According to HSE, Nb3C2 (space group P4/mbm) has a density of states within about 0.4 eV of the Fermi level of 0.347 states/eV per atom, a shear modulus (Hill average) of 159.6 GPa, a Young's modulus (Hill average) of 403.9 GPa, an elastic constant C11 of 505.6 GPa, an elastic constant C12 of 192.3 GPa and an elastic constant C13 of 176.1 GPa.
At the HSEsol level, the (10-10) surface of SnZn3Y4 (space group R-3m) (5.8 Å thick layer) shows a calculated band gap of 0.00 eV.
At the HSE level, the (11-20) surface of SnCa2Te3 (space group P-3m1) (8.9 Å thick layer) shows a mean distance to the nearest neighbour of 3.017 Å, a distance between the film's outermost nuclei of 7.014 Å and a shortest distance between two atoms of 2.933 Å.
According to LDA, Hf3Zr2CN4 (space group R3m) has a density of states within about 0.4 eV of the Fermi level of 0.283 states/eV per atom.
According to HSE, the (11-20) surface of LiAuH2 (space group R-3m) (7.8 Å film) (remark: doubtful: the k-points may have missed a band edge, or a crossing of bands) has a calculated smallest direct gap of 2.244 eV.
At the HSEsol level, a (110) film of BiIrTh (~7 Å thick, outermost Th replaced by La) shows a calculated band gap of 0.00 eV.
At the DSH level, Sr4CaS5 (space group I4/mmm) shows a calculated widest gap near the Fermi level of 4.292 eV and a calculated gap between filled and empty levels of 4.292 eV.
According to r²SCAN, the (100) surface of CdZn4S3Se2 (space group I-4m2) (7.8 Å film) has a mean distance to the nearest neighbour of 2.346 Å, a distance between the film's outermost nuclei of 6.623 Å and a shortest distance between two atoms of 2.277 Å.
According to GGA-PBEsol, the (110) surface of Mn5WTi4 (space group P4/mmm) (8.3 Å thick layer) has a density of states within about 0.2 eV of the Fermi level of 1.085 states/eV per atom, a spin polarisation near the Fermi level of -27.05 % and a largest spin moment on one atom of 1.985 μB.
According to r2SCAN+D3(BJ)-ATM, a neutral Mg vacancy in MgZn2S2Te (space group P3m1) (54-atom cell, from the pure elements) has a formation energy of 4.50 eV.
According to PET-OMat-S (machine-learned potential), Cu2ZnGeSe3Te (space group Amm2) has a volume of 23.9 Å³ per atom.
According to HSE, the (110) surface of Zn2Au2Mg3 (space group Cmmm) (11.9 Å thick layer) has a density of states within about 0.2 eV of the Fermi level of 0.340 states/eV per atom.